BaHfSe₃ (No. 167) / r²SCAN+SOC / computed direct gap Eg,dir 0.949 eV
Ca₈Zn₃Ag (No. 89) / AM05 / computed band gap 0.00 eV